Simulation summary

Crystal  Space group  Theory  Arithmetic mean of the Voigt and Reuss shear moduli [GPa]  Aggregate Young's modulus Y (VRH) [GPa]  Elastic constant C11 [GPa]  Elastic constant C12 [GPa]  Elastic constant C13 [GPa]  Elastic constant C33 [GPa]
GaInS2  P63mc, No. 186  PET-OMAD-S+D3(BJ) (machine-learned potential)  21.69  55.38  95.68  34.54  18.06  57.01
AlScIn2O6  R-3, No. 148  SevenNet-l3i5 (machine-learned potential)  81.21  205.7  315.0  127.6  66.15  214.6